Formula & System & Functional & Remark & Thermodynamic threshold energy at 0 K [eV] \\
\hline
dissociative electron attachment to gas-phase CH3 yielding H⁻ and CH2 & - & CCSD(T)//ωB97X-D3(BJ) & not checked against measurements & 3.98 \\
appearance of O⁺ from gaseous AlO(OH) under electron impact (co-products: Al(OH) + 2 e⁻) & - & ωB97M-V//ωB97X-D3(BJ) & not checked against measurements & 17.99 \\
gas-phase dissociative electron attachment e⁻ + RuCpEt(CO) → RuCp(CO)⁻ + C2H5 & - & ωB97M-V//ωB97X-D3(BJ) & not checked against measurements & 1.86 \\
gas-phase ion-pair formation e⁻ + SiH2(NCMe) → SiH2⁻ + MeCN⁺ + e⁻ & NCMe: acetonitrile & PBE0-D3(BJ)//ωB97X-D3(BJ) & not checked against measurements & 11.62 \\
gas-phase dissociative electron attachment e⁻ + SnMe3(NCO) → SnMe2(NCO)⁻ + CH3 & - & r2SCAN-D4//ωB97X-D3(BJ) & not checked against measurements & 0.32 \\
gas-phase dissociative ionization e⁻ + GeMe2(NH2)2 → GeMe(NH2)2 + CH3⁺ + 2 e⁻ & - & B2GP-PLYP-D3(BJ)//ωB97X-D3(BJ) & not checked against measurements & 13.06 \\
gas-phase dissociative electron attachment e⁻ + BBr3(NCMe) → BBr2(NCMe)⁻ + Br & NCMe: acetonitrile & r2SCAN-D4//ωB97X-D3(BJ) & not checked against measurements & 1.18 \\
gas-phase dissociative electron attachment e⁻ + SiH2(SMe) → SiH2⁻ + SMe & - & PBE0-D3(BJ)//ωB97X-D3(BJ) & not checked against measurements & 1.67 \\